Calculated properties

| crystal | symmetry | system | theory | remark | result |
|---|---|---|---|---|---|
| La<sub>2</sub>Ni<sub>2</sub>I | P-6m2 | r2SCAN-optimized geometry | LAK | without dispersion, so weakly bound layers or chains may lie too far apart | Sharvin conductance per unit area through the (0001) plane 0.159 ×10¹⁵ S/m²; Sharvin conductance per unit area through the (10-10) plane 0.396 ×10¹⁵ S/m²; Sharvin conductance per unit area through the (11-20) plane 0.388 ×10¹⁵ S/m²; Sharvin conductance per unit area through the (10-11) plane 0.381 ×10¹⁵ S/m² |
| tetragonal (P42/nmc) ZrO2 with La on 12.5% of the cation sites, Ti on 6.25% of the cation sites and compensating vacancies on 3.12% of the O sites | - | stress-free, one quasi-random Zr26La4Ti2O62 cell | r2SCAN | not checked against measurements; the tetragonal cell is distorted, and is tetragonal only on average | direction-averaged optical permittivity 5.01 |
| vapor-phase elimination of atomic Br from InHBr<sub>2</sub> to give InHBr | - | - | PBE0-D3(BJ)//ωB97X-D3(BJ) | not checked against measurements | BDE(0 K) 3.37 eV |
| Y in place of Hf paired with a vacancy of O at the 180° domain wall on (100) in polar orthorhombic (Pca21) Hf0.5Zr0.5O2 | - | with the tetragonal pattern kept and the polar layers in register, cations ordered in planes that alternate along c, charge +1, defect at (0, 0, 0) and (0.25, -0.25, 0.25) of the non-polar parent's cell, 3-fold O site, one defect per 51 Å² of wall, wall moving with oxygen staying in its cation tetrahedron | LDA on r2SCAN+rVV10 geometries | not checked against measurements; depends on the cell's width | total barrier to moving the same area of domain wall with no defect present 0.293 eV |
| the gas-phase dissociative electron attachment e⁻ + HfCp2Br2 → HfCp2Br + Br⁻ | - | - | B2GP-PLYP-D3(BJ)//ωB97X-D3(BJ) | not checked against measurements | minimum energy thermochemically required for the reaction at 0 K 0.86 eV |
| a shorted capacitor of wurtzite Al0.67Sc0.33N (0001) between C-ended TiC(111) electrodes | - | 8 cation planes thick, ordered alloy with zigzag chains of the rarer cation, rock-salt TiC strained to fit the film, single domain, at the interface that the polarization points toward | r2SCAN+rVV10 | not checked against measurements; the electrode is strained by up to 7.1%; an electrode reconstructed; an interface reacted | areal density of Al(film)–Ti(electrode) contacts 3.6 per nm²; shortest contact distance between film Al and electrode Ti atoms 3.37 Å; mean contact distance between the film's aluminum and the electrode's titanium atoms 3.37 Å; areal density of Sc(film)–Ti(electrode) contacts 3.6 per nm²; shortest contact distance between film Sc and electrode Ti atoms 3.65 Å; mean contact distance between the film's scandium and the electrode's titanium atoms 3.65 Å |
| reaction Mo(CH2CHCH2)Cp(CO)* → Mo(CH2CHCH2)(CO)* + (Cp)* on Mo(321) | - | - | harmonic transition-state theory on rev-vdW-DF2 | this method missed its lab check on barriers; the saddle is mainly another motion than the bond's breaking | log10 of the forward rate constant in s⁻¹ at 200 °C 10.7; log10 of the forward rate constant in s⁻¹ at 300 °C 11.0; log10 of the forward rate constant in s⁻¹ at 400 °C 11.3; log₁₀(k_−1/s⁻¹), reverse step, per site with θ = 1 for each reacting adsorbate, T = 300 °C 4.6 |
| low-cristobalite SiO<sub>2</sub> (101) facet terminated by single silanols at 4.9/nm² | - | O atom (in Cl3H2HfO3Ti; bonded to H, Hf and Ti) of the adsorbed product of the step Hf-O-H* + TiCl4 → Hf-O-TiCl3* + HCl (earlier: HfCl4 binds at O-H and loses Cl as HCl, then H2O replaces the grafted group's Cl with OH, releasing HCl (three times)), areal coverage of 0.61 per square nanometer | HSE06 ΔSCF on r2SCAN+rVV10 geometries | not checked against measurements; the product may have lower forms | O 1s BE shift from O with 2 bonded H neighbors in H<sub>2</sub>O vapor -1.61 eV |
| bare W(110) slab | - | reaction Mo(C6H6)2 → C12H11Mo* + H* (by C-H scission) at a full inhibitor layer of (dimethylamino)trimethylsilane (bound by SiMe3(NMe2) → SiC5H14N* + ½ H2; 2.0 per nm²), less one molecule per cell,, surface cell area 1.48 nm² | r2SCAN+rVV10 | not checked against measurements; a structure isn't fully relaxed | saddle-point energy relative to the isolated reactants -3.44 eV; change in transition-state energy due to the inhibitor (inhibited − uninhibited, most favorable site on each) 0.41 eV; reaction energy from the separated reactants to the adsorbed products -4.02 eV |
| tungsten at the coincidence-lattice interface between Ru(0001) and the N-terminated (000-1) face of wurtzite-structure AlN | - | one impurity atom per 0.76 nm², near-coincidence match of 4:3 surface cells, in-plane rotation 30°, misfit accommodated by straining AlN 0.5% and 0.5% | RPBE | the same calculation in r2SCAN missed its lab check; an idealized interface, with no sites tried inside the AlN | Rice-Wang change in work of separation per solute atom, solute on the Ru fracture surface (negative if embrittling) 0.03 eV |
| Cu<sub>2</sub>O(100) slab with 5.6 bridge-bonded OH per nm² (native Cu oxide model) | - | reaction Ru(EtCp)(dmpd) → C14H19Ru* + H* (by C-H scission; Ru(EtCp)(dmpd) = (2,4-dimethylpentadienyl)(ethylcyclopentadienyl)ruthenium), lateral cell area 1.43 nm², under 10 Pa of gas | transition-state theory on optB88-vdW//r2SCAN+rVV10 | r2SCAN+rVV10 missed its lab check on sticking probabilities; crowded by its periodic images; with estimated vibrations | log10(k/s⁻¹) from the adsorbed state at 250 °C -2.5 |
| rutile TiO<sub>2</sub>–SiO<sub>2</sub> with (001) superlattice ordering | - | alternating blocks of 5 and 1 cation planes, no applied stress, C2/m, directions indexed on the ideal rutile cell, taking a ≤ b | r2SCAN+rVV10 | this method missed its lab check; undoped rutile TiO2 comes out much too soft | soft-mode frequency (E ∥ a) 99 cm^-1; soft-mode frequency (E ∥ b) 99 cm^-1; soft-mode wavenumber along c 129 cm^-1; soft-mode dielectric strength normalised to the sum over all polar phonons (E ∥ a) 0.11; Δε<sub>soft</sub>/ε<sub>ion</sub> along b 0.11; c-axis soft-mode contribution normalized to the c-axis ionic dielectric constant 0.57 |